Computed values

compound  symmetry  method  ρ [g/cm^3]  E_hull (compound itself excluded from the hull) [meV atom⁻¹]  cohesive energy (E_coh) [eV atom⁻¹]
LiGeSbTe₃  Cm  r²SCAN+rVV10  5.81  30  3.01